Calculated properties

transition-state theory on rev-vdW-DF2//r2SCAN+rVV10 (no better than guessing on published processes) run on bare TiN(100) versus amorphous SiO2 with 4.1 OH per nm², initial uptake of tricarbonyl(trimethylenemethane)ruthenium after the inhibitor hexanethiol (100 Pa; a full layer wherever it stays), precursor at 10 Pa (remark: this method missed its lab check on sticking probabilities; first steps on ideal surfaces, not a film's selectivity; one patch of a glass that a learned potential made; the reference surface relaxed to a lower form; the slab has a lower form; this approach missed its lab check on selectivity; uptake on TiN(100) may be too low) finished: log₁₀ of the uptake selectivity ratio, TiN(100) over SiO2, at 150 °C = -77.8